Calculated properties

triclinic C10H6N4O5Zn in #2 was studied in r²SCAN+rVV10, where its E_exf (unrelaxed layer) equals 37.9 meV/Å^2, its interlayer distance in the bulk crystal equals 3.20 Å and its shortest interatomic distance between layers equals 1.57 Å. Within r²SCAN with HSE06 band edges, P on Ga's site in In3GaP4 in P-43m is found to have a 0–0 transition energy for hole capture starting from charge state +1 of 0.92 eV, a d_FC (hole capture, initial charge state +1) of 0.22 eV, an avg. phonon energy (h⁺ capture at q = +1) of 33 meV, a Huang–Rhys factor (lower bound) for hole capture in the +1 charge state of 6.5, a classical barrier height E_b for nonradiative h⁺ capture at q = +1 of 0.57 eV and a luminescence peak if a centre of charge +1 captures a hole radiatively of 0.70 eV. Cu migration by the interstitial mechanism in ZrSiO4 (zircon-type, charge +1) was studied in CCSD(T) embedded in RPA+ (remark: this method missed its lab check), where its [0 0 1] migration barrier equals 0.07 eV. Within r2SCAN meta-GGA, the (01-1) facet of triclinic Y4Zr3O12 in #2 (terminated by 2 O, with O beneath, from the bulk band edges) is found to have an E_vac − E_VBM of 6.73 eV. Mg on La's site in rhombohedral LaAlO3 in R-3c was studied in r²SCAN with HSE06 band edges, where its zero-phonon line for electron capture in charge state 0 equals 4.51 eV, its relaxation energy for electron capture in charge state 0 equals 0.93 eV, its ⟨ħω⟩ (e⁻ capture, initial q = 0) equals 63 meV, its Huang–Rhys factor (lower bound) for electron capture in the 0 charge state equals 14.7, its classical electron capture barrier for charge state 0 equals 3.46 eV and its luminescence band maximum for radiative capture of an electron by the defect with charge 0 equals 3.59 eV. F on O's site in Ba3Hf2O7 in I4/mmm (site 4e at 0 0 0.31, in the growth that favours it most) was studied in r²SCAN with HSE06 band edges, where its energy of formation for net charge +1 with the electron chemical potential at the VBM equals -3.59 eV and its energy of formation for net charge 0 with the electron chemical potential at the VBM equals 1.58 eV. A randomly mixed alloy of CuMo0.625W0.375O4 in #2 was studied in r2SCAN meta-GGA, where its E_form equals -1.70 eV per atom. The (001) facet of monoclinic Gd8Sn3O8 in #12 (terminated by a half layer of Sn, with O beneath) was studied in r2SCAN meta-GGA, where its magnetic moment within the atomic spheres of the uppermost Gd atoms equals 6.82 μB. Within r²SCAN+rVV10 with HSE06 band edges, interstitial Zn in zinc-blende InAs in F-43m (in the growth that favours it most) is found to have an energy of formation for net charge +2 with the electron chemical potential at the VBM of 0.39 eV, an energy of formation for net charge +1 with the electron chemical potential at the VBM of 0.80 eV and an energy of formation for net charge 0 with the electron chemical potential at the VBM of 1.22 eV. Within r²SCAN with HSE06 band edges, the point defect V_In in tetragonal In2S3 (Wyckoff position 8e (0, 0.25, 0.2), at the chemical potential limit most favorable to the defect) is found to have an energy of formation for net charge +3 with the electron chemical potential at the VBM of -0.81 eV, an energy of formation for net charge +2 with the electron chemical potential at the VBM of 0.23 eV, an energy of formation for net charge +1 with the electron chemical potential at the VBM of 0.81 eV, an energy of formation for net charge 0 with the electron chemical potential at the VBM of 2.18 eV, an energy of formation for net charge -1 with the electron chemical potential at the VBM of 3.48 eV and an energy of formation for net charge -3 with the electron chemical potential at the VBM of 5.42 eV. Within r2SCAN meta-GGA, the (001) facet of orthorhombic SrAuIn in #62 (In-terminated, with Au beneath) is found to have a workfunction of 3.76 eV. The (010) facet of orthorhombic Hf2CuGe4 in #63 (Ge-terminated, with Hf beneath) was studied in r2SCAN meta-GGA, where its Ge surface-atom displacement along the outward normal, referenced to the slab center equals -0.09 Å. The point defect F_O in triclinic Au3ScO6 in #2 (2i Wyckoff site with reduced coordinates (0.24, 0.69, 0.15)) was studied in HSE06 hybrid DFT, where its donor level (1+/0) above E_v equals 1.33 eV and its donor level (1+/0) below E_c equals 1.21 eV. The (001) facet of orthorhombic YSn2 in #63 (terminated by a half layer of YSn2, with YSn2 beneath) was studied in r2SCAN meta-GGA, where its Y surface-atom displacement along the outward normal, referenced to the slab center equals -0.01 Å. Within r²SCAN+U, the (103) surface of La2NiO4 in I4/mmm (ending in half a plane of O over O and La) is found to have a magnetic moment within the atomic spheres of the uppermost Ni atoms of 1.54 μB. The point defect Al_Si in H-type La2Si2O7 (2i Wyckoff site with reduced coordinates (0.16, 0.19, 0.41)) was studied in r²SCAN with HSE06 band edges, where its luminescence band width at room temperature for capture of an electron by the defect with charge 0 equals 0.71 eV.